Calculated properties

BaSrHf2O6 (space group No. 123) ((100) biaxial strain, ε = +2%) was studied in GLLB-SC (remark: doubtful), where its hole mass (harmonic mean over directions) equals 1.558 m_e.

Within PBE, lanthanum niobate (LaNbO4) (space group No. 115) is found to have a hole mass (harmonic mean over directions) of 6.504 m_e.

ScGaGeSiO7 (space group No. 1) (under biaxial strain of -3% in the (001) plane, other dimensions fixed) was studied in PBEsol, where its hole mass (harmonic mean over directions) equals 1.607 m_e, its energy relative to the unstrained cell equals 22.13 meV/atom and its mean in-plane stress, positive in tension equals -10.89 GPa.

Within optB86b-vdW, Hf2SiN4 (space group No. 122) is found to have a hole mass (harmonic mean over directions) of 0.968 m_e.

Within PBE+D3(BJ), Al2SeS (space group P-6m2) is found to have a hole mass (harmonic mean over directions) of 0.513 m_e.

cubic perovskite BZO was studied in PBEsol (remark: doubtful), where its hole mass (harmonic mean over directions) equals 1.240 m_e.

wurtzite-derived magnesium germanium nitride ((001) biaxial strain, ε = +2%) was studied in vdW-DF-cx, where its hole mass (harmonic mean over directions) equals 0.534 m_e.

Within PBE+D3(BJ), InAlO3 (space group R32) (-1.5% biaxial strain in the (11-20) plane) (remark: doubtful) is found to have a hole mass (harmonic mean over directions) of 1.341 m_e.

Within PBE, an atomically thin sheet of Ga2SeS is found to have a hole mass (harmonic mean over directions) of 2.254 m_e.

Within PBE, InGaAl2O6 (space group No. 146) is found to have a hole mass (harmonic mean over directions) of 1.820 m_e, a shear modulus (Hill average) of 92.02 GPa, a Young's modulus (Hill average) of 237.9 GPa, an elastic constant C11 of 357.7 GPa and an elastic constant C12 of 147.6 GPa.

Na7LiB4O10 (space group No. 1) ((001) biaxial strain, ε = +1%) was studied in PBE (remark: doubtful), where its hole mass (harmonic mean over directions) equals 6.190 m_e.

Cd4HgTe5 (space group No. 44) (+0.5% [100] uniaxial strain) was studied in PBEsol, where its hole mass (harmonic mean over directions) equals 0.079 m_e, its energy relative to the unstrained cell equals 0.083 meV/atom and its uniaxial stress, positive in tension equals 0.199 GPa.

Sn4S2TeSe (space group Pm) was studied in rVV10, where its hole mass (harmonic mean over directions) equals 0.625 m_e, its shear modulus (Hill average) equals 14.87 GPa, its Young's modulus (Hill average) equals 38.00 GPa and its Poisson's ratio (Hill average) equals 0.278.

Ba2ScTaO6 (space group No. 123) ((001) biaxial strain, ε = -2.4%) was studied in PBE (remark: doubtful), where its hole mass (harmonic mean over directions) equals 1.621 m_e.

Al5P2As2Sb (space group No. 160) was studied in LDA, where its hole mass (harmonic mean over directions) equals 0.298 m_e.

Al4Se3S (space group P3m1) was studied in PBE+D3(BJ), where its hole mass (harmonic mean over directions) equals 0.460 m_e, its shear modulus (Hill average) equals 19.06 GPa, its Young's modulus (Hill average) equals 47.59 GPa, its elastic constant C11 equals 97.40 GPa and its elastic constant C12 equals 26.32 GPa.

MgCdIn4Se8 (space group No. 216) was studied in PBEsol+D3(BJ), where its hole mass (harmonic mean over directions) equals 0.842 m_e.

magnesium dichloride (MgCl2) (space group No. 136) ((001) biaxial strain, ε = +1%) was studied in SCAN, where its hole mass (harmonic mean over directions) equals 1.496 m_e, its energy relative to the unstrained cell equals 0.943 meV/atom and its mean in-plane stress, positive in tension equals 0.749 GPa.

Within PBEsol, MgPbO2 (space group No. 38) (under biaxial strain of -1.5% in the (010) plane, other dimensions fixed) is found to have a hole mass (harmonic mean over directions) of 0.650 m_e, an energy relative to the unstrained cell of 5.064 meV/atom and a mean in-plane stress, positive in tension of -3.585 GPa.

Within PBE+D3(BJ), W3MoS8 (space group No. 44) (-1% [100] uniaxial strain) is found to have a hole mass (harmonic mean over directions) of 0.680 m_e, an energy relative to the unstrained cell of 1.392 meV/atom and a uniaxial stress, positive in tension of -2.455 GPa.

ZrSn3S8 (space group No. 166) (-0.8% [0001] uniaxial strain) was studied in r2SCAN+D3(BJ)-ATM, where its hole mass (harmonic mean over directions) equals 0.897 m_e, its energy relative to the unstrained cell equals 0.390 meV/atom and its uniaxial stress, positive in tension equals -0.671 GPa.

Within PBEsol, HZO (HfZrO4) (space group No. 18) is found to have a hole mass (harmonic mean over directions) of 2.386 m_e.

GeSb2S4 (space group No. 160) (-0.5% [0001] uniaxial strain) was studied in LAK, where its hole mass (harmonic mean over directions) equals 0.576 m_e.

Within r2SCAN, aluminum antimonide (AlSb) ((001) biaxial strain, ε = +1%) is found to have a hole mass (harmonic mean over directions) of 0.193 m_e, an energy relative to the unstrained cell of 1.560 meV/atom and a mean in-plane stress, positive in tension of 0.857 GPa. In the lab, unstrained AlSb (F-43m) shows a hole mass of 0.4 m_e.